* BaNiTe₂ [No. 63]: r2SCAN net spin moment 0.0 Bohr magnetons per atom
* La₃TiBi₅ [No. 193]: r2SCAN net spin moment 0.0 Bohr magnetons per atom
* tungsten silicide (WSi₂) [No. 194]: rev-vdW-DF2 net spin moment 0.0 Bohr magnetons per atom
* LiSr2Al(CN2)4 [Pbcn]: r2SCANh net spin moment 0.0 Bohr magnetons per atom